Computed values

When Mo6SnAs [Pm-3] is calculated with PET-OMAD-S (machine-learned potential) (remark: without LO-TO splitting), the top zone-centre optical mode is 259 cm^-1.